First-principles data

Crystal; Symmetry; Method; Average QTAIM charge of Cs [e]; Average QTAIM charge of Au [e]; Average QTAIM charge of F [e]
Cs2AuF; Pnma; r²SCAN+rVV10; 0.83; -0.77; -0.88